* KAg$_{3}$Mn(CN)$_{6}$ in P312: r2SCAN electron mass (in the ab plane) 0.50 m_e, electron mass (along c) 2.1 m_e
* Bi$_{2}$NpO$_{6}$ in Pnnm: r2SCAN electron mass (along a) 3.8 m_e, electron mass (along c) 7.6 m_e, electron mass (along b) 21 m_e
* Mg$_{5}$TiO$_{4}$(BO$_{3}$)$_{2}$ in Pmc2$_{1}$: r2SCAN electron mass (along a) 1.6 m_e
* Eu(SO$_{4}$)(OH) in P2$_{1}$/c: r2SCAN electron mass (at 3° from a) 12 m_e
* CaTiGe$_{2}$O$_{7}$ in C2: r2SCAN electron mass (at 23° from the normal to the ab plane) 3.8 m_e, electron mass (at 8° from [10−1]) 5.8 m_e, electron mass (along b) 12 m_e
* NaTlZrF6 in P-31c: r2SCAN electron mass (in the ab plane) 2.1 m_e, electron mass (along c) 1.6 m_e
* RhPS in Pca21: r2SCAN electron mass (along c) 0.45 m_e, electron mass (along a) 0.56 m_e, electron mass (along b) 1.1 m_e
* BiMgIrO6 in P-31c: r2SCAN electron mass (in the ab plane) 0.73 m_e, electron mass (along c) 33 m_e
* AgMnPaS$_{4}$ in Imma: r2SCAN electron mass (along a) 2.9 m_e, electron mass (along b) 3.2 m_e, electron mass (along c) 6.2 m_e
* CsAuCl$_{2}$ in P6$_{3}$/mmc: r2SCAN+rVV10 electron mass (in the ab plane) 1.1 m_e, electron mass (along c) 0.57 m_e
* K$_{2}$DyTmSe$_{4}$ in P2/m: r2SCAN+rVV10 electron mass (along b) 0.46 m_e, electron mass (at 3° from a) 0.48 m_e, electron mass (at 3° from the normal to the ab plane) 0.73 m_e
* Tl₃Sm₂TmSe₆ in No. 12: r2SCAN+rVV10 electron mass (at 2° from a) 0.52 m_e, electron mass (along b) 0.64 m_e, electron mass (at 2° from the normal to the ab plane) 4.3 m_e
* Ba2HfSeS3 in Immm: r2SCAN+rVV10 electron mass (along a) 0.17 m_e, electron mass (along b) 0.19 m_e
* Rb2LiRhBr6 in P-3m1: r2SCAN+rVV10 electron mass (in the ab plane) 0.80 m_e, electron mass (along c) 10 m_e
* Ca$_{2}$Ag$_{5}$F$_{12}$ in P-1: r2SCAN electron mass (at 4° from a) 4.5 m_e, electron mass (at 10° from [111]) 43 m_e
* tetragonal GdNbO$_{4}$: r2SCAN electron mass (in the ab plane) 2.6 m_e, electron mass (along c) 31 m_e